Simulation summary

Within r2SCAN, Hf6Fe16Si7 [Fm-3m] is found to have a density of 9.30 g/cm^3, a decomposition energy (negative if stable) of 63 meV per atom, a cohesion energy of 5.42 eV/atom and a density of states at the Fermi level of 0.69 per eV per atom.
a (112)-oriented UMg$_{3}$Ir$_{4}$ surface [P4/mmm, No. 123] was studied in r2SCAN, where its ΔE_O* (r2SCAN) equals -1.502 eV, its r2SCAN E$_{ad}$(OOH) equals 2.21 eV and its r²SCAN adsorption energy difference ΔE_O − ΔE_OOH equals -3.71 eV.
Within r2SCAN, CaAgP [P63/mmc] (elements: metals) (remark: another defect is cheaper) is found to have a ΔE for the lowest-energy site swap of two unlike atoms of 2.65 eV.
Within r2SCAN, FeNi$_{12}$Sn$_{3}$ [P4/mmm, No. 123] is found to have a cell volume per atom of 12.1 Å3/atom.
Mg$_{3}$Si$_{4}$O$_{10}$(O$_{2}$) [Cc, No. 9] was studied in a fit to the RPA's screening (on r2SCAN's bands), where its range-separation parameter equals 1.39 Å⁻¹.
PbNi(BO$_{3}$)$_{2}$ [R-3, No. 148] was studied in r2SCAN+U+rVV10, where its largest atom-resolved magnetic moment equals 1.73 μ_B, its saturation magnetization equals 0.00 T and its ferromagnetic stabilization energy relative to the lowest competing magnetic order equals -1 meV per magnetic atom.
Within PBEsol, Zr$_{4}$PdCd [P4/mmm, No. 123] is found to have an E$_{form}$ of -0.31 eV/atom.
Within HSE06, NdGa3(BO3)4 [R32] (remark: 4f levels left out) is found to have a calculated energy gap of 6.61 eV.
a (001)-oriented ordered Mg$_{0.25}$Hg$_{0.25}$Zn$_{0.5}$Se surface [I-4, No. 82] was studied in r2SCAN+rVV10, where its surface energy per unit area equals 0.50 J m-2.
Within r2SCAN+rVV10, the (01-15) surface of Dy3Se2 [R-3m] is found to have a vacuum work function of 3.07 eV.
Within r2SCAN+rVV10, BaCuIn3 [I4mm] is found to have a density of 6.99 g/cm^3, a cohesion energy of 3.28 eV/atom and a density of states at the Fermi level of 0.392 per eV per atom.
Sr16Ni15CoO48 [Cm] was studied in r2SCAN+U, where its density equals 5.36 g/cm^3 and its decomposition energy (negative if stable) equals 0 meV per atom.
Within r2SCAN, a (001)-oriented ordered Ga$_{0.5}$Al$_{1.5}$O$_{3}$ surface [P-1, No. 2] is found to have an ionization potential (IP) of 7.19 eV.
CuPdS$_{2}$ [Pmna, No. 53] was studied in r2SCAN, where its K$_{0}$ equals 96 GPa.
Cu$_{2}$CdSn$_{3}$S$_{8}$ [P4$_{3}$32, No. 212] was studied in r2SCAN+rVV10, where its net magnetic moment μ equals 0.00 μ_B/atom.
Within r2SCAN+rVV10, Ga3Rh(NO2)4(NO3)16 [P1] is found to have an E$_{form}$ of -0.43 eV/atom.
Within r2SCAN, SrGa$_{4}$O$_{7}$ [C2/c, No. 15] is found to have a density of 4.64 g/cm^3, a decomposition energy (negative if stable) of 6 meV per atom and a cohesion energy of 5.02 eV/atom.
YHTe [P-6m2, No. 187] was studied in r2SCAN, where its E$_{form}$ equals -1.34 eV/atom.
TiSnS2 [R-3m] was studied in r2SCAN, where its net magnetic moment μ equals 0.00 μ_B/atom.
Within r2SCAN+rVV10, GdZnSi [P-6m2, No. 187] is found to have a G-modulus of 71 GPa and a modulus of elasticity of 170 GPa.
Within r2SCAN, Mg$_{2}$NiIrO$_{6}$ [P2$_{1}$/c, No. 14] is found to have a largest atom-resolved magnetic moment of 1.22 μ_B, a saturation magnetization of 0.12 T, an absolute value of the spin polarization at E$_{F}$ of 99 % and a ferromagnetic stabilization energy relative to the lowest competing magnetic order of -73 meV per magnetic atom.
a (001)-oriented honeycomb sodium iridate surface was studied in r2SCAN, where its surface energy per unit area equals 1.06 J m-2.
VSCl [Pmmn, No. 59] was studied in r2SCAN+D4 (remark: the magnetic order is undecided), where its net magnetic moment μ equals 0.00 μ_B/atom.
a (110)-oriented cubic lanthanum aluminate surface [Pm-3m, No. 221] was studied in r2SCAN, where its surface energy per unit area equals 1.65 J m-2.